DFT results

| Formula | Space group | Case | Theory | Remark | Result | experimental value |
|---|---|---|---|---|---|---|
| SrAg3Al2 | P6/mmm | - | HLE17 | - | density of states N(E) averaged over approximately E_F ± 0.2 eV 0.501 states/eV per atom | - |
| B19 MoIr | - | - | MS0 | - | density of states N(E) averaged over approximately E_F ± 0.2 eV 0.645 states/eV per atom; mean Fermi velocity ⟨v_F⟩ 5.606 10⁵ m/s | - |
| V2CoNiSi2 | P-4m2 | +1% biaxial strain in the (001) plane, other dimensions held | GGA-PBEsol | - | density of states N(E) averaged over approximately E_F ± 0.2 eV 1.088 states/eV per atom; largest local magnetic moment (spin contribution) 0.237 μB; total energy per atom referenced to zero strain 3.455 meV atom⁻¹; avg. in-plane stress (+ = tension) 4.256 GPa | - |
| ordered Hf1.5Zr2.5Zn | Amm2 | using the Hf3Ti5Zn2 cell parameters | GGA-PBEsol | - | density of states N(E) averaged over approximately E_F ± 0.2 eV 0.829 states/eV per atom | - |
| Sn4SiGe3 | Pmm2 | - | GGA-PBEsol | - | density of states N(E) averaged over approximately E_F ± 0.2 eV 0.129 states/eV per atom | - |
| Zr3W | Immm | - | GGA-PBEsol | - | density of states N(E) averaged over approximately E_F ± 0.2 eV 1.167 states/eV per atom; mean Fermi velocity ⟨v_F⟩ 3.683 10⁵ m/s; arithmetic mean of the Voigt and Reuss shear moduli 45.73 GPa; Hill-averaged Young's modulus 121.1 GPa; Poisson's ratio (Hill) 0.324; v_L (polycrystal) 4.334 km s⁻¹ | - |
| HfTiGe | P4/nmm | - | LAK | - | density of states N(E) averaged over approximately E_F ± 0.2 eV 0.748 states/eV per atom | - |
| Sc3RhCo2Ge3 | Amm2 | - | GGA-PBEsol | - | density of states N(E) averaged over approximately E_F ± 0.2 eV 0.493 states/eV per atom | - |
| CaAuSb | P63mc | biaxially strained by +2.4% in the (10-10) plane, cell otherwise fixed | r²SCAN | doubtful: the k-mesh, or the interpolation on it, may be too coarse | density of states N(E) averaged over approximately E_F ± 0.2 eV 0.039 states/eV per atom | - |
| RhCo4Ga5 | P4/mmm | +1% [001] uniaxial strain | HSE | - | density of states N(E) averaged over approximately E_F ± 0.2 eV 0.314 states/eV per atom; spin polarisation of the electronic states near the Fermi level -20.55 %; largest local magnetic moment (spin contribution) 1.216 μB | - |
| NiLiAs | F-43m | - | mBEEF | - | density of states N(E) averaged over approximately E_F ± 0.2 eV 0.533 states/eV per atom; mean Fermi velocity ⟨v_F⟩ 6.897 10⁵ m/s | - |
| Co5In2Ni | R3m | +1% biaxial strain in the (10-10) plane | GGA-PBEsol | - | density of states N(E) averaged over approximately E_F ± 0.2 eV 1.080 states/eV per atom; spin polarisation of the electronic states near the Fermi level -64.04 %; largest local magnetic moment (spin contribution) 1.862 μB; total energy per atom referenced to zero strain 1.714 meV atom⁻¹; avg. in-plane stress (+ = tension) 2.021 GPa | - |
| CdSn4Se5 | I4/mmm | - | GGA-PBEsol | - | density of states N(E) averaged over approximately E_F ± 0.2 eV 0.089 states/eV per atom; arithmetic mean of the Voigt and Reuss shear moduli 26.68 GPa; Hill-averaged Young's modulus 68.82 GPa; elastic stiffness c11 87.76 GPa; elastic stiffness c12 56.80 GPa; elastic stiffness c13 16.87 GPa | - |
| URhAl | P-62m | +2.25% uniaxial strain along [0001] | HISS | - | density of states N(E) averaged over approximately E_F ± 0.2 eV 0.435 states/eV per atom; spin polarisation of the electronic states near the Fermi level 5.35 %; largest local magnetic moment (spin contribution) 1.975 μB | unstrained URhAl (ZrNiAl type, P-62m): ordered moment = 0.94 μB (for U, polarized neutron diffraction) |
| In2Ga2N2AsSb | C2 | - | r²SCAN | - | density of states N(E) averaged over approximately E_F ± 0.2 eV 0.057 states/eV per atom | - |
| Mn3Ru3Pt2Ni2 | P4mm | - | GGA-PBEsol | not the ground state | density of states N(E) averaged over approximately E_F ± 0.2 eV 1.156 states/eV per atom; spin polarisation of the electronic states near the Fermi level -1.32 %; largest local magnetic moment (spin contribution) 3.374 μB | - |